DFT results

BaF2MoO5Te [P21/c]
functional: r2SCAN
density: 5.20 g/cm3
signed distance to the hull of all other phases (positive above): -15 meV atom⁻¹
cohesive energy: 5.02 eV/atom

Sc5N4 [R-3m]
functional: r2SCAN
density: 4.01 g/cm3
signed distance to the hull of all other phases (positive above): 16 meV atom⁻¹
cohesive energy: 6.31 eV/atom
density of states at the Fermi energy: 0.28 per eV per atom

yttrium digermanate [P43212]
functional: r2SCAN
density: 5.01 g/cm3
signed distance to the hull of all other phases (positive above): 8 meV atom⁻¹
cohesive energy: 6.11 eV/atom

ScNbSb [I4/mmm]
functional: r2SCAN
density: 6.77 g/cm3
signed distance to the hull of all other phases (positive above): 35 meV atom⁻¹
cohesive energy: 5.03 eV/atom
density of states at the Fermi energy: 0.60 per eV per atom

V4Co2N [Fd-3m]
functional: r2SCAN
density: 7.13 g/cm3
signed distance to the hull of all other phases (positive above): 3 meV atom⁻¹
cohesive energy: 5.26 eV/atom
density of states at the Fermi energy: 0.70 per eV per atom

Ag2In2S3Se [C2]
functional: rev-vdW-DF2
density: 5.06 g/cm3
signed distance to the hull of all other phases (positive above): 2 meV atom⁻¹

BaHg2Tl [Pnma], no spin
functional: r2SCAN
density: 9.71 g/cm3
cohesive energy: 1.66 eV/atom
density of states at the Fermi energy: 0.64 per eV per atom

F4LaRb [Pnma]
functional: r2SCAN
density: 4.96 g/cm3
signed distance to the hull of all other phases (positive above): -27 meV atom⁻¹
cohesive energy: 5.37 eV/atom

Ba2CaO15Sr2Ti5 [Pm]
functional: r2SCAN
density: 5.23 g/cm3
signed distance to the hull of all other phases (positive above): 17 meV atom⁻¹
cohesive energy: 6.45 eV/atom

Ba3Mo2O7 [I4/mmm]
functional: r2SCAN
density: 6.68 g/cm3
signed distance to the hull of all other phases (positive above): -5 meV atom⁻¹
cohesive energy: 5.79 eV/atom

MgGe(PO4)2 [C2/m]
functional: r2SCAN
density: 3.79 g/cm3
signed distance to the hull of all other phases (positive above): 29 meV atom⁻¹
cohesive energy: 5.30 eV/atom

IrO6W [P21/c]
functional: r2SCAN
density: 7.66 g/cm3
signed distance to the hull of all other phases (positive above): 113 meV atom⁻¹
cohesive energy: 5.42 eV/atom
density of states at the Fermi energy: 0.15 per eV per atom

AgAlCl6Cs2 [Fm-3m]
functional: r2SCAN
density: 3.80 g/cm3
signed distance to the hull of all other phases (positive above): 30 meV atom⁻¹
cohesive energy: 3.36 eV/atom

IrSc2Zn [Fm-3m]
functional: r2SCAN
density: 8.33 g/cm3
cohesive energy: 4.95 eV/atom
density of states at the Fermi energy: 0.506 per eV per atom

AgGeSr [P-6m2]
functional: r2SCAN
density: 5.97 g/cm3
signed distance to the hull of all other phases (positive above): 31 meV atom⁻¹
cohesive energy: 3.32 eV/atom
density of states at the Fermi energy: 0.36 per eV per atom

MnS14Si2Y6 [P3]
functional: r2SCAN
density: 3.80 g/cm3
signed distance to the hull of all other phases (positive above): -11 meV atom⁻¹
cohesive energy: 5.29 eV/atom